First-principles data

| Compound | Symmetry | Case | Theory | Remark | Result |
|---|---|---|---|---|---|
| monoclinic ZrO2 | - | Nb_{Zr} center | HSE06 | this method missed its lab check on levels | emission width at 300 K (hole capture at charge 0) 0.67 eV |
| orthorhombic NiGe2 | Cmce | structure relaxed with r2SCAN, axes chosen so that a > b > c | r2SCAN+SOC | - | ballistic conductance per area (across the (001) plane) 0.633 ×10¹⁵ S/m²; ballistic conductance per area (across the (100) plane) 0.393 ×10¹⁵ S/m²; ballistic conductance per area (across the (010) plane) 0.637 ×10¹⁵ S/m²; ballistic conductance per area (across the (110) plane) 0.616 ×10¹⁵ S/m²; ballistic conductance per area (across the (101) plane) 0.620 ×10¹⁵ S/m²; ballistic conductance per area (across the (011) plane) 0.670 ×10¹⁵ S/m² |
| isolated neutral Sc–Os atom pair | - | lowest-lying electronic state obtained | scalar-relativistic r2SCAN | - | highest occupied orbital energy (0.7 Å apart) -2.45 eV; highest occupied orbital energy (0.8 Å apart) -3.06 eV; highest occupied orbital energy (0.9 Å apart) -3.20 eV; highest occupied orbital energy (1 Å apart) -3.21 eV; highest occupied orbital energy (1.1 Å apart) -3.18 eV; highest occupied orbital energy (1.2 Å apart) -3.16 eV |
| Si-Ge bond breaking by HF(aq) in SiGe modeled as a Si(GeH3)F2-GeH3 cluster | - | associative pathway, 3 additional explicit waters, etchant concentration 1 mol/L | ωB97M-V/SMD//B3LYP-D4 | this method missed its lab check; the change with temperature is unreliable; ωB97M-V's barriers for Ge and SiGe are far above those from measured etch rates | Gibbs energy barrier at 80 °C (largest rise from the reactants or any minimum reached first) 71.5 kJ/mol; log10 of the Eyring rate per bond in s⁻¹ (80 °C, 1 mol/L of etchant) 2.3 |
| InGaZnO4 (amorphous, low density, 5.53 g/cm³) | - | Zn atom (with a share of the trapped electrons; neighbours O at 1.90 and 1.94 Å; nearest metal In at 2.61 Å; 2.83 Å from the defect) at an O vacancy holding one H (charge -1; as H on metal; the missing O was bonded to 1 Ga and 2 Zn; nearest metals Ga at 1.6 Å, Zn at 2.4 Å, Zn at 2.8 Å, Zn at 3.3 Å and Ga at 3.3 Å) | HSE06 on r2SCAN geometries | such values missed their lab check; a learned potential made the glass; metals trap two of the electrons, and in HSE06 such forms are almost never as stable as charge +1 | quadrupole coupling C_Q of ⁶⁷Zn 45.6 MHz; field-gradient asymmetry η 0.40 |
| the first transition state in the aqueous cleavage of the Si-O bond of Si(OSiH3)3-OH (a cluster model of SiO2) by NH2O⁻ | - | 3 further explicit waters, etchant at 1 mol/L, associative path; at this point: Si-O forms | B3LYP-D4/C-PCM | - | Si-O distance (bond to the leaving group) 1.630 Å; magnitude of the imaginary frequency 154 cm-1; Si-O distance (forming bond) 2.421 Å; angle between the forming bond and the bond to the leaving group 80 degrees |
| gas-phase dissociative electron attachment e⁻ + butyrolactone → C4H5O2⁻ (SMILES O=C1[CH]CCO1) + H | - | parent molecule: γ-butyrolactone | ωB97M-V//ωB97X-D3(BJ) | not checked against measurements | thermochemical threshold energy at 0 K 2.38 eV |
| rearranged form of bare β-Ga2O3(010), after replacing 7.3 O per nm² by 2 Cl each | - | reaction O(surface) + 2 HCl(g) → 2 Cl(surface) + H2O(g), 1.37 nm² cell | rev-vdW-DF2//r2SCAN+rVV10 | not checked against measurements; a rebuilt layer, which a real surface needn't reach | mean reaction energy (from zero up to this coverage) -1.38 eV; mean reaction energy (from 5.1 per nm² up to this coverage) -0.57 eV |